Computed values

We ran PBEsol on Ti2CuAl2 in I4mm and found that its DOS within ~0.2 eV of EF is 0.672 states/eV per atom.